DFT results

## YCu₄Co₃O₁₂ (yttrium copper cobalt oxide) (Im3̄, No. 204)
r2SCAN+U results
calculated least direct gap: 0.76 eV

## Ni-Zn-Sn compound Ni₂ZnSn (Fm3̄m, No. 225)
r2SCAN results
states at the Fermi level: 0.42 per eV per atom

## Au₅GaSb (gold gallium antimonide) (P4/mmm, No. 123), 121Sb Mössbauer effect
r2SCAN results
isomer shift against InSb (Sb): -2.56 mm/s
quadrupole coupling (Sb): -4.70 mm/s
field gradient Vzz (Sb): 10.7 ×10²¹ V/m²
field gradient's asymmetry (Sb): 0.00

## Y₂TeSe (P6₃/mmc, No. 194)
r2SCAN+rVV10 results
electrons per atom (filled shells, Y 4d): 2.3
electrons per atom (filled shells, Te 5s): 1.6
band centre from the Fermi level (filled shells, Te 5s): -12.65 eV
electrons per atom (filled shells, Te 5p): 4.5
band centre from the Fermi level (filled shells, Te 5p): -4.25 eV
electrons per atom (filled shells, Se 4p): 4.5